We ran HSE06 on cubic Sr$_6$CeO$_8$ in Fm$\bar{3}$m and found that its static permittivity is 14. When monoclinic Y$_2$HgO$_4$ in C2/m is calculated with r2SCANh, the static permittivity is 13. We ran r2SCANh on tetragonal Ga$_2$SiTe in I$\bar{4}$2d and found that its static permittivity is 14. When hexagonal LaTa$_7$O$_{19}$ in P$\bar{6}$c2 is calculated with r2SCANh, the static permittivity is 37.